According to r2SCAN+rVV10, TiO2 crystallized in the anatase phase (coherently strained (101) film, biaxial ε_∥ = -1%, C2/m symmetry) (remark: not checked against measurements) has a mean titanium–ligand distance of 1.939 Å, a shortest Ti–ligand distance of 1.912 Å, an ECoN(Ti) of 6, a maximum titanium offset with respect to its site in the ideal structure of 0.03 Å and a maximum oxygen offset with respect to its site in the ideal structure of 0.02 Å.